Simulation summary

- hexagonal CaCd7O8 (No. 187): HSE06 calculated band gap with spin-orbit coupling 1.33 eV, density 6.42 g/cm³, energy above competing phases 19 meV/atom